Within SevenNet-0 (machine-learned potential), 2H-zinc sulphide (+1.6% uniaxial deformation along [0001]) is found to have an E_strained − E_unstrained of 1.592 meV/atom and an axial stress under uniaxial loading (tensile positive) of 1.590 GPa. Si2TaV in P-6m2 was studied in r2SCAN (remark: doubtful), where its density of states within about 0.2 eV of the Fermi energy equals 0.575 states/eV per atom, its spin polarization near E_F equals 24.58 % and its maximum local spin moment equals 1.209 μ_B. Within MACE-MPA-0 (machine-learned potential), HfSiTa in Ima2 is found to have a wavenumber of the lowest-lying optical phonon at the Brillouin zone centre (negative if imaginary) of 75.96 cm^-1. Within PET-OMat-S+D3(BJ) (machine-learned potential), AlBGa2N4 in P-42m (ε_biax = +2.25% in the (001) plane, all other strains zero) is found to have an E_strained − E_unstrained of 14.74 meV/atom and an average in-plane normal stress (+ tensile, − compressive) of 10.35 GPa.